r²SCAN+U run on γ-copper molybdate (P-1, No. 2) finished: Λ50 (r2SCAN+U phonon BTE, 300 K) = 31.3 nm, 4-phonon to total scattering rate ratio τ_4ph⁻¹/τ_tot⁻¹ for heat-carrying modes (phonon BTE, r2SCAN+U, 300 K) = 14.1 %
phonons alone in r²SCAN, at 300 K run on B2 RhGa (Pm-3m, No. 221) finished: conduction-electron mean free path at room temperature calculated with r2SCAN plus any correction for spin-orbit interaction = 13.6 nm, electron-phonon resistivity ρe-ph at room temperature = 12.79 μΩ cm
AMSET without the carriers' screening of phonons (r²SCAN's bands fitted to HSE06's, with spin-orbit coupling) run on Cu2Cd3(AsO4)4 (P1) finished: AMSET electron drift mobility at T = 900 K = 0.0 cm² V⁻¹ s⁻¹, maximum n-type power factor at 900 K (AMSET) = 0.2 μW/(cm K²), S (AMSET, ne = 10¹⁹ cm⁻³, T = 900 K) = -588 uV/K, maximum n-type thermoelectric figure of merit at 900 K for an assumed κL = 0.02, electron mobility μe at 900 K along the second-highest-mobility axis (AMSET) = 0.0 cm² V⁻¹ s⁻¹, polar optical phonon scattering rate of electrons in the pure crystal at 900 K = 1778.9 per ps
r2SCAN meta-GGA run on V5Ge3B (P63/mcm, No. 193) finished: density = 7.01 g/cm^3, formation energy with respect to competing phases = 9 meV atom⁻¹, atomization energy per atom = 5.08 eV/atom, total density of states (TDOS) at EF = 0.46 per eV per atom
HSE06 hybrid DFT run on NaP2 (C2/m) finished: calculated direct gap Eg^dir = 1.98 eV
r2SCAN meta-GGA run on Sr9Sn3O2 (P-3m1, No. 164), (11-20)-oriented surface finished: surface formation energy = 0.6 J m-2
r2SCAN meta-GGA run on TbCoB (P4/nmm, No. 129) finished: shear modulus μ = 65 GPa, Young's modulus of elasticity = 157 GPa
r2SCAN meta-GGA run on Zr6Tc5Au (Immm, No. 71), (123)-oriented surface finished: surface formation energy = 2.3 J m-2
r2SCAN meta-GGA run on Fe3Al2Si4 (Cmcm, No. 63) finished: transport spin polarization (negative if minority spins dominate) = 0.00 %, smallest principal value of the plasma frequency tensor = 1.04 eV, free-carrier plasma frequency along the direction where it is highest = 5.35 eV, resistivity × mean free path (ρλ) = 26.5 10⁻¹⁶ Ω m², ρλ figure of merit along the optimum axis = 9.7 10⁻¹⁶ Ω m², ρ0λ along the worst transport axis = 211.2 10⁻¹⁶ Ω m²
r2SCAN meta-GGA run on Y2Mn5Co12 (R3m) finished: shear modulus μ = 48 GPa, Young's modulus of elasticity = 128 GPa
DFT (PBEsol) run on Zr5TaC6 (C2/m, No. 12) finished: intrinsic resistivity at 300 K = 17 μΩ cm
optB86b-vdW run on LaThN2 (R-3m) finished: mean atomic volume = 18 Å^3/atom
HSE06 hybrid DFT run on CNGS (Ca3Ga3NbSi2O14) (P321, No. 150) finished: net magnetic moment μ = 0.0 μB/atom
HSE06 hybrid DFT run on Fe2GeO4 (Fd-3m), temperature: 300, grain: 1 finished: fractional four-phonon scattering rate Γ4/Γ_tot of heat-carrying phonons at room temperature from the HSE06 Boltzmann transport equation (BTE) = 3.6 %, phonon MFP at 50% of cumulative κL at room temperature from the HSE06 Boltzmann transport equation = 40.1 nm
r²SCAN with the gap of HSE06, with independent particles run on CuMg2InSe4 (Cm), gap: HSE06, wavelength: 2000, height: 400 finished: largest principal refractive index at 2000 nm = 2.60
r²SCANh run on Li2Nb4O11 (C2/c, No. 15) finished: electronic dielectric constant = 5.08, min. optical phonon freq. (Γ point) = -110 cm⁻¹, highest Γ-point phonon frequency including LO–TO splitting = 928 cm⁻¹